Compound, Symmetry, Case, Functional, Result
MnCaBaTe3 (1 0 0), "Cmcm, no. 63", MnCaBaTe3 termination above MnCaBaTe3, r²SCAN+rVV10, γ_surf 0.71 J m-2
PtGeSe4, "C2/m, no. 12", -, r²SCAN+rVV10, χ (monolayer) 4.75 eV; layer thickness z_max − z_min from atomic coordinates 2.89 Å; interlayer distance in the bulk crystal 5.80 Å; minimum interatomic separation between neighbouring layers 3.62 Å
Sr3Si4P6 (1 0 -1), "P21/m, no. 11", "SrSi termination above 2 P, from the bulk band edges", hybrid DFT (HSE06), conduction band minimum below the vacuum level 2.05 eV
Cu2Cd0.333Mg0.667SiSe4, Pmn21, random alloy, DFT (r2SCAN), avg. NN spacing (Cd–Se) 2.66 Å; avg. NN spacing (Mg–Se) 2.59 Å